First-principles data

Compound & Symmetry & Theory & Atomic volume [Å3/atom] \\
\hline
Ba2AgGeSi2 & Fmmm & r²SCAN & 27.2 \\
CsK$_2$(O$_2$)$_3$ & No. 191 & r²SCAN & 19.1 \\
LaScIr2Al & I-4m2 & r²SCAN & 20.3 \\
SrRh$_2$Si$_2$ & No. 139 & r²SCAN & 18.0 \\